First-principles data

InGaAl2O6 (Cm), -3% uniaxial strain along [100], other dimensions held | DFT-PBEsol | calculated smallest valence-to-conduction band gap at the same k-point: 2.897 eV
bcc In | AM05 | density of states within about 0.2 eV of the Fermi energy: 0.462 states/eV per atom | mean Fermi speed: 15.17 10⁵ m/s | C11: 40.18 GPa | C12: 40.89 GPa | C44: 10.90 GPa
CaZn2Ga2 (P4/nmm) | SevenNet-l3i5 (machine-learned potential) | bulk modulus B0: 58 GPa
Sn2HfZrO6 (R3m) | DFT-PBEsol | formation energy from the elements: -2.56 eV atom⁻¹
monoclinic ordered TiS1.75Te0.25 (Pm, #6), -1% isotropic strain within the (001) plane | PBE+D3(BJ) | density of states within about 0.4 eV of the Fermi energy: 0.439 states/eV per atom | strain energy per atom: 2.215 meV per atom | mean in-plane stress (negative in compression): -1.654 GPa
monoclinic Li4YNbN4 (P2/m, #10) | HSE03 | calculated band-gap energy: 1.72 eV
rhombohedral TiO2 (R32, #155) | DFT-PBE | lowest zone-center optical phonon frequency (negative if imaginary): 58.93 cm-1 | direction-averaged optical dielectric constant: 3.066 | polarization-averaged long-wavelength refractive index: 1.751 | signed birefringence (nε − nω): 0.088 [experiment: TiO2 (anatase, I41/amd): refractive index 2.52; TiO2 (phase not stated): size of the birefringence 0.287 (single crystal); TiO2 (rutile, P42/mnm): electronic permittivity 7.3 (square of refractive index)]
trigonal SrGeTeS6 (P312, #149) | DFT-PBE | calculated band-gap energy: 0.00 eV
orthorhombic CoNiGeSi (Pmn21, #31) | DFT-PBEsol | formation energy from the elements: -0.48 eV atom⁻¹
tetragonal MoPb2 (I4/mmm, #139) | MACE-MPA-0 (machine-learned potential) | V/N: 22.5 Å3/atom
trigonal LaIn2N3 (P-3m1, #164), 33% unlike-species pairs, P-3m1 ordering | DFT-PBEsol | V/N: 14.2 Å3/atom
orthorhombic Sn2PbSi (Pmm2, #25), +1.5% [010] uniaxial strain | DFT-PBEsol | lattice parameter along the a axis: 4.440 Å | lattice constant b: 4.578 Å | cell length c: 6.368 Å | density ρ: 6.065 g/cm³ | mean distance to the closest neighbouring atom: 2.708 Å | min. Pb–1NN distance: 2.717 Å
trigonal MoReSn2S8 (P3m1, #156), -1% isotropic strain within the (0001) plane | PBE+D3(BJ) | density of states within about 0.4 eV of the Fermi energy: 0.232 states/eV per atom | strain energy per atom: 2.984 meV per atom | mean in-plane stress (negative in compression): -2.425 GPa
hexagonal ordered Cd0.5Zn0.5Se (P63mc, #186), +1.5% isotropic strain within the (0001) plane | DFT-PBEsol | hole conductivity effective mass (directional harmonic mean): 0.185 m_0 | strain energy per atom: 3.042 meV per atom | mean in-plane stress (negative in compression): 1.399 GPa
rhombohedral Ag3BO3 (R-3c, #167), +1.5% isotropic strain within the (0001) plane | DFT-PBE | strain energy per atom: 0.980 meV per atom | mean in-plane stress (negative in compression): 0.698 GPa
tetragonal ordered Hf0.5Zr0.5N (P4/mmm, #123), external pressure of 3 GPa | DFT-PBE | density of states within about 0.2 eV of the Fermi energy: 0.305 states/eV per atom | mean Fermi speed: 10.18 10⁵ m/s